We ran HSE on Zr replacing Hf in Ca1 Hf2 Ir2 (space group I4/mmm, no. 139) (1/10 substitution) and found that its density of states within about 0.4 eV of the Fermi level is 0.505 states/eV per atom.
When Al replacing Si (site 1 of 2) in Ca3 N3 Ni4 Si4 (space group I4/mmm, no. 139) (Al doping level: 25%) is calculated with GGA-PBEsol, the density of states within about 0.4 eV of the Fermi level is 0.281 states/eV per atom.
We ran r2SCAN+SOC on a neutral Mo-site vacancy in C5 Mo2 Si3 (space group Cm, no. 8) (30-atom supercell) (remark: doubtful: the average over energy may be far from the value at the Fermi level itself, and can even change the other way) and found that its density of states within about 0.4 eV of the Fermi level is 0.367 states/eV per atom.
When Os replacing Ru (site 2 of 2) in Cu3 O6 Ru1 (space group R-3, no. 148) (1/4 substitution) is calculated with r2SCAN+rVV10 (remark: doubtful: the cells may be in different spin or electronic states, so their differences needn't come from the stated change), the density of states within about 0.4 eV of the Fermi level is 0.340 states/eV per atom, the spin polarisation near the Fermi level is 31.21 %, the net spin moment of the cell is 4.008 μB and the largest spin moment on one atom is 1.388 μB.